DFT results

Formula  Space group  Functional  Energy of mixing ΔE<sub>mix</sub> (reference states: SnSi<sub>2</sub>O<sub>6</sub> and SnSi<sub>2</sub>S<sub>6</sub>, both in space group C2) [meV/atom]
SnSi<sub>2</sub>S<sub>5</sub>O  P1, triclinic  GGA-PBEsol  -13.00